First-principles data

According to r2SCAN, amorphous Ge16As8Se76 (remark: a learned potential made the glass) has a total dielectric constant (electronic + ionic) of 8.20.

At the r2SCAN+rVV10 level, a-(SnO2)0.766(Ga2O3)0.143(HfO2)0.091 (remark: a learned potential made the glass) shows a material density of 6.599 g/cc, an elastic modulus (E) of 125 GPa, a ⟨CN_cation⟩ of 5.69, a mean bond length of 2.039 Å and an E_form of -1.96 eV per atom.